| Formula | Space group | System | Functional | Density of states within about 0.4 eV of the Fermi level [states/eV per atom] |
|---|---|---|---|---|
| NbRu₃Ge₂ | P4/mmm | neutral Ru vacancy (13-fold site), supercell of 24 atoms | GGA-PBEsol | 0.639 |